Calculated properties

- rhombohedral LaPtZn2 [R3m]: MACE-MPA-0 (machine-learned potential) formation enthalpy -0.66 eV per atom
- orthorhombic Ni5Ag3 [Cmmm], lattice fixed to that of Pd5Ag3: AM05 near-EF spin polarization -78.26 %, maximum local spin moment 0.656 Bohr magnetons